outward diffusion of H at the Al/Ni-terminated NiAl(110) surface, 1.4 H atoms/nm², from its most stable site 2.15 to 4.3 Å deep to that up to 2.15 Å deep, no tunneling
functional: BEEF-vdW + harmonic transition-state theory on rescaled rev-vdW-DF2 geometries and vibrations
remark: not checked against measurements
log₁₀(k/s⁻¹) at 200 °C: 8.9
log₁₀(k/s⁻¹) at 300 °C: 9.6
log₁₀(k/s⁻¹) at 400 °C: 10.1

β-Si3N4 (0001) with surface densities of 6.0 nm⁻² for NH2 and 6.0 nm⁻² for NH, surface N atom (bonded to 2 H and Si, and to Mg of the adsorbate; donating an H bond to N; 0.1 Å above the adsorbate-free surface's top heavy atom) beside intact adsorbed MgCp2, coverage 0.67 per nm²
functional: HSE06 ΔSCF on r2SCAN+rVV10 geometries
remark: its lab check passed, but had no case like this; partly dissociated, with a bond stretched by over 18%
N 1s binding energy (referenced to the vacuum level of the adsorbate-free surface, calibrated to one measured line): 402.48 eV
ΔEB(N 1s) relative to the substrate line: 2.05 eV